Calculated properties

trigonal Cu16 P24 Pt1 Te8 Ti20 in #164 was studied in r2SCAN, where its incompressibility equals 98 GPa.
Within r2SCAN, tetragonal Hf2 Sb1 Se1 Si2 in #129 is found to have an incompressibility of 120 GPa.